Calculated properties

tetragonal praseodymium orthovanadate (space group I41/amd) by HSE -> electronic contribution to the dielectric constant 3.70, index of refraction (n) 1.92, birefringence Δn 0.192, R (below E_g) 0.100, clamped-ion polarisability 10.1 Å³ per formula unit
spinel CdRh2O4 by HSE -> electronic contribution to the dielectric constant 5.77, index of refraction (n) 2.40, birefringence Δn 0.000, R (below E_g) 0.170, clamped-ion polarisability 12.5 Å³ per formula unit
orthorhombic NaCaAsO4 (space group Pnma) by HSE -> electronic contribution to the dielectric constant 2.57, index of refraction (n) 1.60, birefringence Δn 0.015, R (below E_g) 0.054, clamped-ion polarisability 8.17 Å³ per formula unit
orthorhombic Na2PtO2 (space group Immm) by HSE -> electronic contribution to the dielectric constant 3.83, index of refraction (n) 1.96, birefringence Δn 0.384, R (below E_g) 0.105, clamped-ion polarisability 7.84 Å³ per formula unit
monoclinic Sb2F7 (space group P21/m) by HSE -> electronic contribution to the dielectric constant 2.58, index of refraction (n) 1.61, birefringence Δn 0.109, R (below E_g) 0.054, clamped-ion polarisability 10.9 Å³ per formula unit
orthorhombic Sr2CaO3 (space group Fddd) by r²SCAN -> electronic contribution to the dielectric constant 3.53, ionic dielectric constant ε_ion 13.6, index of refraction (n) 1.88, birefringence Δn 0.002, R (below E_g) 0.093, clamped-ion polarisability 10.5 Å³ per formula unit
rhombohedral LiSr3NbO6 (space group R-3c) by r²SCAN -> electronic contribution to the dielectric constant 3.83, ionic dielectric constant ε_ion 20.8, index of refraction (n) 1.96, birefringence Δn 0.023, R (below E_g) 0.105, clamped-ion polarisability 18.0 Å³ per formula unit
monoclinic CaCuF5 (space group C2/c) by HSE -> electronic contribution to the dielectric constant 2.64, index of refraction (n) 1.63, birefringence Δn 0.064, R (below E_g) 0.057, clamped-ion polarisability 8.13 Å³ per formula unit
monoclinic Rb3NpO4(OH)2·3H2O (space group C2/c) by r²SCAN -> electronic contribution to the dielectric constant 2.62, ionic dielectric constant ε_ion 4.68, index of refraction (n) 1.62, birefringence Δn 0.084, R (below E_g) 0.056, clamped-ion polarisability 22.0 Å³ per formula unit
hexagonal La3MnGaSe7 (space group P63) by r2SCAN+rVV10 and HSE06 -> electronic contribution to the dielectric constant 7.42, ionic dielectric constant ε_ion 10.8, index of refraction (n) 2.72, birefringence Δn 0.028, R (below E_g) 0.214, clamped-ion polarisability 50.0 Å³ per formula unit
orthorhombic BaYCuTe3 (space group Cmcm) by r2SCAN and r2SCAN+rVV10 -> electronic contribution to the dielectric constant 8.12, ionic dielectric constant ε_ion 7.37, index of refraction (n) 2.85, birefringence Δn 0.190, R (below E_g) 0.231, clamped-ion polarisability 31.1 Å³ per formula unit
monoclinic ZnBeTe2 (space group Cm) by HSE -> electronic contribution to the dielectric constant 7.00, index of refraction (n) 2.65, birefringence Δn 0.040, R (below E_g) 0.204, clamped-ion polarisability 16.0 Å³ per formula unit
triclinic BaCdAs2O7 (space group P-1) by r²SCAN -> electronic contribution to the dielectric constant 3.24, ionic dielectric constant ε_ion 7.01, index of refraction (n) 1.80, birefringence Δn 0.036, R (below E_g) 0.082, clamped-ion polarisability 16.4 Å³ per formula unit
Ca2GaVO6 (space group P21/c) by HSE -> electronic contribution to the dielectric constant 5.15, index of refraction (n) 2.27, birefringence Δn 0.019, R (below E_g) 0.151, clamped-ion polarisability 14.8 Å³ per formula unit
rhombohedral Ba2ZnTeO6 (space group R-3m) by HSE -> electronic contribution to the dielectric constant 3.75, index of refraction (n) 1.94, birefringence Δn 0.016, R (below E_g) 0.102, clamped-ion polarisability 16.1 Å³ per formula unit
HgIn2Se4 (space group I-4) by HSE -> electronic contribution to the dielectric constant 7.20, index of refraction (n) 2.68, birefringence Δn 0.019, R (below E_g) 0.209, clamped-ion polarisability 32.2 Å³ per formula unit